compound	space group	case	theory	remark	top zone-centre optical mode [1/cm]
hexagonal TaVC₂	No. 187	-	DFT (PBEsol)	without LO-TO splitting	797
hexagonal Li3P	P63/mmc	+2% biaxial strain in the (0001) plane	PET-OMat-S (machine-learned potential)	without LO-TO splitting	477
tetragonal MoTaW₂	No. 123	-	EAM (force field)	without LO-TO splitting	233
trigonal AgSn	No. 164	-	PET-OMAD-S (machine-learned potential)	without LO-TO splitting	151
tetragonal ordered Cd₀.₅Hg₀.₅Se	No. 115	-	PET-OMAD-S (machine-learned potential)	without LO-TO splitting	180
rocksalt TiC	No. 225	-	DFT (PBE)	without LO-TO splitting	512
C15 ZrV₂	-	-	PET-OMat-S (machine-learned potential)	without LO-TO splitting	249
trigonal ordered Ga₀.₅Al₀.₅P	No. 156	-	PET-MAD-S 1.6+D3(BJ) (machine-learned potential)	without LO-TO splitting	443